{"formula": "B2 RhYb", "xc": "r2SCAN", "maximum phonon frequency [cm-1]": 149, "mean vibrational frequency [cm-1]": 108, "Θ_D from the first moment of the phonon DOS [K]": 207, "widest gap in the phonon density of states [cm-1]": 0, "zero-point vibrational energy (ZPVE) [meV/atom]": 20.1, "heat capacity per unit mass at constant volume and 298 K [kJ/(kg K)]": 0.176}
{"formula": "CaSeO4·2H2O", "sg": "C2/c", "case": "holes", "xc": "HSE06 + spin-orbit coupling", "remark": "The holes are so heavy that they may hop rather than move in bands, which the calculation assumes", "absolute Seebeck coefficient S(T = 600 K) at doping level N = 1e+18 cm⁻³ [uV/K]": 878, "absolute Seebeck coefficient S(T = 600 K) at doping level N = 1e+19 cm⁻³ [uV/K]": 679, "absolute Seebeck coefficient S(T = 600 K) at doping level N = 1e+20 cm⁻³ [uV/K]": 481, "absolute Seebeck coefficient S(T = 600 K) at doping level N = 1e+21 cm⁻³ [uV/K]": 283}
{"formula": "Al4CdP4Se", "sg": "#160", "xc": "r2SCAN", "electron polaron coupling constant α": 0.398, "polaronic binding energy of a conduction electron [meV]": 18, "electron polaron mass [m_0]": 0.38, "Frohlich coupling strength for holes": 0.679, "hole polaron binding energy [meV]": 32, "hole-polaron mass m_pol [m_0]": 1.4}
{"formula": "6H-perovskite Ru2MgBa3O9", "xc": "r2SCAN and HSE06", "clamped-ion dielectric permittivity ε(∞)": 4.82, "phonon contribution to the static permittivity": 13.0, "refractive index": 2.20, "birefringence": 0.198, "reflectivity below the band gap": 0.140, "electronic polarizability [Å³ per formula unit]": 27.3}